Simulation summary

Crystal	System	Functional	Remark	Initial-state O 1s core-level binding energy shift relative to the O average in the defect-free film [eV]	O 1s BE shift (initial state only, same atom, defective minus pristine) [eV]
low-density non-crystalline InGaZnO$_4$ (mass density 5.24 g/cm³)	O atom (bonded to 1 In, 1 Ga and 1 Zn; 2.86 Å from the defect) at an O vacancy holding one H (charge -1; as H on metal; the missing O was bonded to 2 Ga and 1 Zn; nearest metals Ga at 1.7 Å, Ga at 1.8 Å, Zn at 3.1 Å, Zn at 3.3 Å and In at 3.4 Å)	DFT (r2SCAN)	not checked against measurements; a learned potential made the glass; metals trap two of the electrons, and in HSE06 such forms are almost never as stable as charge +1; without the cell's charged background, about 0.2 eV higher per unit of positive charge; with the core hole its sign may differ	-0.11	0.09
amorphous In-Zn mixed oxide with a molar In-to-Zn ratio of 1:1	O atom (bonded to 4 In; 2.90 Å from the defect) at interstitial H (charge -1; as H on metal; nearest metals Zn at 1.7 Å, In at 1.9 Å, Zn at 2.5 Å, Zn at 3.2 Å and In at 3.3 Å)	DFT (r2SCAN)	not checked against measurements; a learned potential made the glass; usually not the lowest form at this charge; without the cell's charged background, about 0.2 eV higher per unit of positive charge; with the core hole its sign may differ	-0.20	-0.15